{"formula": "interstitial H near the interface of amorphous Hf0.5Zr0.5O2 on amorphous SiO2", "case": "0.1 Å into the amorphous Hf0.5Zr0.5O2 from interface 1, bonded to 1 O at charge +1, bonded to 1 Hf at charge -1", "xc": "r²SCAN", "remark": "one site in one model; one charge is only metastable; its depth differs with its charge; the same calculation in HSE06 missed its lab check", "E(+1/0) − E_V, with E_V of amorphous Hf0.5Zr0.5O2 [eV]": 4.53}